Ca2AsVO6 (space group I4/m) | GGA-PBE | average volume per atom: 11.1 A^3/atom
SiO2 (space group I41/amd), -1.6% uniaxial strain along [100] | non-SCC DFTB (tight binding) | energy relative to the unstrained structure: 3.557 meV/atom | uniaxial tensile stress (negative in compression): -8.791 GPa
In2BP2As (space group Imm2) | MACE-MPA-0 (machine-learned potential) | modulus of rigidity (Hill average): 26.68 GPa | modulus of elasticity (Hill average): 70.62 GPa | polycrystalline Poisson's ratio ν (Hill average): 0.324 | empirical Vickers hardness estimate: 4.028 GPa | longitudinal sound speed in the polycrystalline material: 4.643 km s⁻¹ | polycrystalline shear wave velocity: 2.371 km s⁻¹
SnAsSe, sheet, fixed GeAsSe cell | r²SCAN | electron affinity: 3.57 eV